With DD-PBE0 on HSE06 geometries, we obtain for the S$_{\mathrm{N}}$-Mn$_{\mathrm{Ga}}$ complex in wurtzite GaN (charge +1, spin 2, about Cs symmetry, nucleus: Ga with 4 N at 1.94 to 1.98 Å, 3.13 Å from the atom with the most spin, mean of 2 alike) (remark: the isotropic part lacks core polarization) an isotropic ⁶⁹Ga hyperfine coupling a of 11.2 MHz and an axial ⁶⁹Ga hyperfine coupling b (A∥ = a + 2b) of 0.64 MHz.